Calculated properties

Compound  Case  Theory  Remark  Result
Ge dangling bond (back-bonds to two Ge and one Si) near the interface of SiO2 on strain-relaxed Si0.25Ge0.75(001)  0.5 Å into the Si0.25Ge0.75 from interface 2, total charge 0, reaction: Ge-H → bare Ge + H in a nearby bond  HSE06  one path at one site in one model; this method missed its lab check  energy barrier from the initial state to the transition state 2.38 eV
(21-30) 180° domain wall in wurtzite Al0.583Sc0.417N  IDB* domain wall, kink-to-kink distance 2½ cells, step carried by the kinks already present, one random site decoration over 216 sites  r2SCAN+rVV10  -  single-domain lattice parameter a 3.305 Å; c-axis lattice constant of the single-domain state 4.990 Å
clean (010)-oriented NiSi surface (Pnma convention, b shorter than a and c)  reacted SiF4 (split into F3Si (on Si) and F (on Si)), surface coverage 0.89 nm⁻²  r2SCAN on r2SCAN+rVV10 geometries  the thin slab distorts; the surface is metastable, as it has a lower form; other products may be lower  work function after adsorption 5.34 eV
dried amorphous SiO2, with strained, exposed Si and 1.4 free OH per nm²  MoO2Cl2 adsorbed on a full inhibitor layer of aniline (bound by aniline → C6H6N* + H*; 1.4 per nm²), less one molecule per cell,, 1.45 nm² cell, gas at 10 Pa  transition-state theory on rev-vdW-DF2//r2SCAN+rVV10  not checked against measurements; one patch of a glass that a learned potential made; the slab has a lower form; with estimated vibrations  log10 θeq of the intact molecule at 400 °C, neglecting reactions -8.9